RbGdTiO4 (P-421m) by DFT (r2SCAN) => max. atomic moment 6.83 Bohr magnetons, magnetization 0.00 T, energy gain of the FM state over the most stable alternative spin configuration -2 meV per magnetic atom
sodium orthotitanate (Cmcm) by PBE0 => ΔHf -2.15 eV/atom
wurtz-stannite Cu2CdSiS4 by DFT (r2SCAN) => ΔHf -0.64 eV/atom
LaBiOS2 (P21/m), (001) slab by r2SCAN+rVV10 => γ_surf 0.27 J/m^2
NaBa2SrCaB3N6 (C2/m) by hybrid DFT (HSE06) => total magnetic moment per atom 0.00 μB per atom
BiCuF8 (C2/m) by HSE06+D3 => computed energy gap 2.82 eV
ordered W0.5Mo0.5Te2 (P-6m2) by r2SCAN+rVV10 => calculated density 8.52 g cm⁻³, decomposition energy (negative if stable) 15 meV per atom, cohesive energy of the solid 4.26 eV/atom
AcPaC2 (R-3m) by r2SCAN+rVV10 => G 48 GPa, Young's modulus E 127 GPa
AgNb3S6 (P63/mcm), (0001) surface by DFT (r2SCAN) => work function 4.54 eV
Lu3GaN (Pm-3m) by DFT (r2SCAN) => total magnetic moment per atom 0.00 μB per atom
ScGaO3 (Pnma) by HSEsol => ΔHf -2.89 eV/atom
TiSn4Ge3O12 (I-42d) by DFT (r2SCAN) => bulk modulus B 46 GPa
In7Te10 (R32), (02-21) slab by r2SCAN+rVV10 => γ_surf 0.40 J/m^2
PaRhIr2Au2 (C2/m) by DFT (LDA) => ΔHf -0.49 eV/atom
Rb3Al2H3F6 (P63/m) by r2SCAN+rVV10 => calculated density 2.34 g cm⁻³, decomposition energy (negative if stable) 60 meV per atom, cohesive energy of the solid 4.04 eV/atom
Mo3Ge2N2 (P-6m2), (0001) slab by the study of adsorption in HSE06+D4 (starting from r2SCAN's structures) => energy of adsorption of CO from the D4-corrected HSE06 hybrid functional -0.31 eV
PtGe2Te2I4 (P-3m1), (0001) slab by r2SCAN+rVV10 => γ_surf 0.12 J/m^2
Mn4Al5Sn (P4/nmm) by DFT (r2SCAN) => ΔHf -0.21 eV/atom
Li3GdN2 (Ia-3) by r2SCAN+rVV10 => G 42 GPa, Young's modulus E 109 GPa
CsV14S4 (P4/mmm) by DFT (r2SCAN) => calculated density 5.21 g cm⁻³, decomposition energy (negative if stable) 55 meV per atom, cohesive energy of the solid 4.63 eV/atom, N(EF) 0.80 per eV per atom
Sr2MnGe3(PO4)6 (P-1) by r2SCANh => average volume per atom 12.0 Å^3/atom
Zn7TlInGe7As16 (P1) by hybrid DFT (HSE06) => computed energy gap 0.63 eV
Na2BaCuGaSi3 (Pmn21) by r2SCANh => computed energy gap 0.88 eV
(C3AsN3BrF7)(C3AsN3F8)3 (P1) by HSE06+D3 => total magnetic moment per atom 0.00 μB per atom